Computed values

formula, space group, theory, heat of formation [eV atom⁻¹]
Y₂Mo₂Ge₂C, C2/m, r²SCAN, -0.64
CsK2CdI5, I4/mcm, r2SCAN+rVV10, -1.39